{"formula": "AuTi₂C MAX phase", "xc": "r²SCAN", "volume [Å³ per atom]": 13.8}
{"formula": "GaPd₃Mg₃", "sg": "R3̄m", "xc": "r²SCAN", "bulk modulus [GPa]": 96}
{"formula": "ZnCu₂La", "sg": "R3m", "xc": "r²SCAN", "nearest neighbours (Cu–Cu) [Å]": 2.45, "nearest neighbours (Cu–Zn) [Å]": 2.54, "nearest neighbours (La–Cu) [Å]": 3.00}
{"formula": "Zn₂Au₂Pd₅", "sg": "C2/m", "xc": "r²SCAN", "field gradient Vzz (Zn) [×10²¹ V/m²]": -1.33, "field gradient's asymmetry (Zn)": 0.75, "quadrupole coupling size (Zn) [MHz]": 3.91, "highest NQR line (Zn) [MHz]": 1.08}